Simulation summary

Compound; Space group; Functional; Result
Nb₄PTe₄; Pbam; r2SCAN+rVV10; "Nb-4d N(EF) per eV per Nb atom 0.51; P-3p N(EF) per eV per P atom 0.015; Te-5s N(EF) per eV per Te atom 0.004; Te-5p N(EF) per eV per Te atom 0.15"
Sr₁₂MgAg₅; Immm; r²SCAN; "Sr-4d N(EF) per eV per Sr atom 0.77; Ag-4d N(EF) per eV per Ag atom 0.021"
CoPd₅Cu₆; Immm; r²SCAN; "Co-3d N(EF) per eV per Co atom 0.53; Pd-4d N(EF) per eV per Pd atom 0.17; Cu-3d N(EF) per eV per Cu atom 0.14"
CoPd₁₂In₃; P4/mmm; r²SCAN; "Co-3d N(EF) per eV per Co atom 1.42; Pd-4d N(EF) per eV per Pd atom 0.77; In-5s N(EF) per eV per In atom 0.14; In-5p N(EF) per eV per In atom 0.14"